Simulation summary

Formula & Case & Functional & Remark & O K-edge absorption onset at a cross section of 0.25 Mb [eV] & E$_{centroid}$ (O K-edge XAS, 528–548 eV) [eV] & Energy of the 1st of 4 peaks in the oxygen K-edge X-ray absorption spectrum [eV] & Energy position of oxygen K-edge XANES peak 2 of 4 [eV] & Energy of the 3rd of 4 peaks in the O K-edge XAS spectrum [eV] & O K-edge XAS peak position (4th of 4 peaks) [eV] \\
\hline
InGaZnO$_{4}$ in a low-density amorphous state at 4.75 g/cm³ & O atom (neighbours Zn at 1.83 Å (which has 3 O), Ga at 1.88 Å (4 O), In at 2.08 Å (4 O); 3.21 Å from the defect) at an O vacancy (charge +2; the missing O was bonded to 2 In and 1 Zn; nearest metals Zn at 2.4 Å, Zn at 2.8 Å, In at 2.9 Å, Ga at 3.9 Å and Zn at 4.0 Å), 1 eV broadening, energy scale calibrated to ZnO's measured peak & LAK with a full core hole on r²SCAN geometries & such values missed their lab check; a learned potential made the glass; includes a lasting rearrangement of the glass & 531.67 & 538.73 & 532.7 & 536.7 & 542.2 & 546.3 \\